Simulation summary

Within r2SCAN+rVV10, a-Si₅₀N₂₉C₁₁H₁₀ (2.714 g/cm3) (remark: a learned potential made the glass) is found to have a Young's modulus of 201.425 GPa, a mean bond length of 1.912 Å, a formation energy E_f of -0.431 eV/atom and a p of -0.212 GPa.
amorphous Si95H5 at 2.219 g/cm³ was studied in r2SCAN+rVV10 (remark: a learned potential made the glass), where its Young's modulus equals 109.446 GPa, its mean bond length equals 2.364 Å, its formation energy E_f equals 0.263 eV/atom and its p equals -0.773 GPa.
Within r2SCAN+rVV10, a-B₇₂Si₂₀C₈ (2.234 g/cm3) (remark: a learned potential made the glass) is found to have a Young's modulus of 214.969 GPa, a mean coordination number of 5.057, a mean bond length of 1.875 Å, a formation energy E_f of 0.296 eV/atom and a p of -7.167 GPa.
amorphous Si43H27N19C11 at 2.279 g/cm³ was studied in r2SCAN+rVV10 (remark: a learned potential made the glass), where its Young's modulus equals 120.609 GPa, its mean bond length equals 1.952 Å, its formation energy E_f equals -0.264 eV/atom and its p equals 0.683 GPa.
a-B₆₆Si₁₆H₉N₉ (2.393 g/cm3) was studied in r2SCAN+rVV10 (remark: a learned potential made the glass), where its Young's modulus equals 230.714 GPa, its mean coordination number equals 5.128, its mean bond length equals 1.830 Å, its formation energy E_f equals 0.056 eV/atom and its p equals 0.298 GPa.
a-B₄₅C₄₀N₁₅ (2.790 g/cm3) was studied in r2SCAN+rVV10 (remark: a learned potential made the glass), where its Young's modulus equals 414.464 GPa, its mean coordination number equals 3.776, its mean bond length equals 1.568 Å, its formation energy E_f equals 0.025 eV/atom and its p equals 8.976 GPa.
Within r2SCAN+rVV10, a-Si₇₃H₁₉C₈ (1.978 g/cm3) (remark: a learned potential made the glass) is found to have a Young's modulus of 81.429 GPa, a mean coordination number of 3.950, a mean bond length of 2.317 Å, a formation energy E_f of 0.214 eV/atom and a p of -1.305 GPa.
amorphous Si68H32 at 1.842 g/cm³ was studied in r2SCAN+rVV10 (remark: a learned potential made the glass), where its Young's modulus equals 57.377 GPa, its mean coordination number equals 3.987, its mean bond length equals 2.356 Å, its formation energy E_f equals 0.190 eV/atom and its p equals -0.060 GPa.
Within r2SCAN+rVV10, a-B₇₄N₂₆ (2.911 g/cm3) (remark: a learned potential made the glass) is found to have a Young's modulus of 499.153 GPa, a mean coordination number of 4.753, a mean bond length of 1.678 Å, a formation energy E_f of -0.279 eV/atom and a p of 8.653 GPa.
amorphous Si76H10N7O7 at 2.179 g/cm³ was studied in r2SCAN+rVV10 (remark: a learned potential made the glass), where its Young's modulus equals 91.512 GPa, its mean coordination number equals 3.740, its mean bond length equals 2.228 Å, its formation energy E_f equals -0.169 eV/atom and its p equals -0.410 GPa.
amorphous B31H30Si26N13 at 1.733 g/cm³ was studied in r2SCAN+rVV10 (remark: a learned potential made the glass), where its Young's modulus equals 65.232 GPa, its mean coordination number equals 4.265, its mean bond length equals 1.895 Å, its formation energy E_f equals -0.157 eV/atom and its p equals -0.746 GPa.
a-C₅₁Si₃₂N₁₇ (2.909 g/cm3) was studied in r2SCAN+rVV10 (remark: a learned potential made the glass), where its Young's modulus equals 296.082 GPa, its mean coordination number equals 3.560, its mean bond length equals 1.741 Å, its formation energy E_f equals 0.053 eV/atom and its p equals 0.406 GPa.
Within r2SCAN+rVV10, amorphous C64H36 at 1.997 g/cm³ (remark: a learned potential made the glass) is found to have a Young's modulus of 168.289 GPa, a mean coordination number of 3.368, a mean bond length of 1.468 Å, a formation energy E_f of 0.211 eV/atom and a p of 8.084 GPa.
a-N₃₉H₃₁Si₃₀ (2.412 g/cm3) was studied in r2SCAN+rVV10 (remark: a learned potential made the glass), where its Young's modulus equals 122.692 GPa, its mean bond length equals 1.753 Å, its formation energy E_f equals -0.717 eV/atom and its p equals 2.060 GPa.
a-B₅₆N₄₄ (3.434 g/cm3) was studied in r2SCAN+rVV10 (remark: a learned potential made the glass), where its Young's modulus equals 719.119 GPa, its mean coordination number equals 4.080, its mean bond length equals 1.557 Å, its formation energy E_f equals -0.672 eV/atom and its p equals 34.503 GPa.
a-Si₇₈N₂₂ (2.593 g/cm3) was studied in r2SCAN+rVV10 (remark: a learned potential made the glass), where its Young's modulus equals 149.328 GPa, its mean bond length equals 2.140 Å, its formation energy E_f equals -0.187 eV/atom and its p equals 1.727 GPa.